Compound & Symmetry & System & Functional & Calculated band-gap energy [eV] \\
\hline
CoPd5Si3 & I-4m2 & - & rev-vdW-DF2 & 0.00 \\
MnP-type iridium monosilicide & Pnma & under biaxial strain of +1.5% in the (001) plane, other dimensions fixed & SCAN & 0.00 \\